DFT results

| Compound | Symmetry | System | Theory | Result | observed |
|---|---|---|---|---|---|
| NdOCl | P4/nmm | Fe on Nd's site | r2SCAN with HSE06 band edges | classical hole capture barrier (q = -1) 0.82 eV | - |
| K2Pd3Se4 | Fddd | - | r2SCAN+rVV10 | rms atomic displacement of palladium per Cartesian direction at 298 K 0.123 Å; rms atomic displacement of selenium per Cartesian direction at 298 K 0.131 Å | - |
| MgPtIrO6 | P-31c | - | r2SCAN with spin–orbit coupling | MAE/V 5.41 MJ/m³; MCA energy 3.4 meV per magnetic atom | - |
| Sr3Ca2Au2 | C2/m | - | r²SCAN | DOS(E_F) 0.73 per eV per atom; unrenormalised electronic heat capacity coefficient 12.04 mJ/(mol K²) | - |
| Ag9O2F14 | P1 | - | r2SCAN+rVV10 | energy above the hull (EAH) 45 meV per atom | - |
| W5Mn | Cmmm | - | r²SCAN | spin-wave stiffness 904 meV Å²; exchange stiffness A 8.2 pJ/m | - |
| Cs2HgAlBr5 | I4mm | - | r2SCAN+rVV10 | mercury electric field gradient (V_zz) -1.41 ×10²¹ V/m²; EFG asymmetry parameter η at the Hg site 0.00 | - |
| M-type hexaferrite barium ferrite | - | - | r²SCAN | Curie temperature 698 K; mean-field transition temperature T_MF 1020 K; asymptotic Curie temperature -1250 K; bandwidth of spin-wave excitations 183 meV; spin-wave stiffness 511 meV Å²; exchange stiffness A 12 pJ/m | Curie temperature 740 K (hexaferrite) |
| Y3Mg2CrS8 | R-3m | - | r2SCAN with spin–orbit coupling | m_L(Cr) with the spin axis along [−0.09 0.09 1] -0.020 μB; m_orb(Cr) for M ∥ [110] -0.019 μB | - |
| BiPt2Te2 | P63/mmc | - | r2SCAN+rVV10 | platinum electric field gradient (V_zz) 7.26 ×10²¹ V/m²; EFG asymmetry parameter η at the Pt site 0.00 | - |
| Cu2ZnSiSe2S2 | Fmm2 | - | r²SCAN | rms atomic displacement of copper per Cartesian direction at 298 K 0.121 Å; rms atomic displacement of zinc per Cartesian direction at 298 K 0.109 Å; rms atomic displacement of silicon per Cartesian direction at 298 K 0.084 Å; rms atomic displacement of selenium per Cartesian direction at 298 K 0.091 Å; rms atomic displacement of sulfur per Cartesian direction at 298 K 0.090 Å | - |
| Y3Pd7Au2 | R-3m | 197Au Mössbauer spectrum | r²SCAN | Mössbauer quadrupole splitting of gold -2.52 mm/s; gold electric field gradient (V_zz) -23.8 ×10²¹ V/m²; EFG asymmetry parameter η at the Au site 0.00 | - |